First-principles data

Within DFT-HSE06, a single Ge vacancy in the near-interface region of SiO₂ on (001)-oriented Ge (7.7 Å into the Ge from interface 1, at a site bonded to 4 Ge) (remark: one site in one model; one charge is only metastable; not converged with the cell's size; this method missed its lab check) is found to have an E(+1/0) − EV, with EV of Ge of -0.32 eV, a separation of the Ge conduction-band bottom from the +1/0 charge-state transition level, E_CBM − ε of 0.99 eV, an Et − Ev (+1/0), a-SiO₂ of 3.08 eV, a trap depth below the conduction band of amorphous SiO₂, +1/0 transition of 4.39 eV, an E(0/-1) − EV, with EV of Ge of -0.03 eV and a separation of the Ge conduction-band bottom from the 0/-1 charge-state transition level, E_CBM − ε of 0.70 eV.

Within HISS, an O vacancy near the interface of GeO2 on Ge(111) (3.0 Å into the amorphous GeO2 from interface 1, at a site bonded to 2 Ge) (remark: one site in one model; one charge is only metastable; the same calculation in HSE06 missed its lab check) is found to have an E(+1/0) − EV, with EV of Ge of -1.83 eV.

Within DFT-HSE06, an O vacancy near the interface of Al2O3 on Ge(001) (0.6 Å into the amorphous Al2O3 from interface 2, the lower (001) face of Ge against Al2O3, at a site bonded to 1 Al + 2 Ge) (remark: one site in one model; a metastable level; includes a wider rearrangement of the stack; not converged with the cell's size; this method missed its lab check) is found to have an E(-1/-2) − EV, with EV of Ge of 0.20 eV, a separation of the Ge conduction-band bottom from the -1/-2 charge-state transition level, E_CBM − ε of 0.47 eV, an Et − Ev (-1/-2), a-Al₂O₃ of 2.45 eV and a trap depth below the conduction band of amorphous Al₂O₃, -1/-2 transition of 2.99 eV.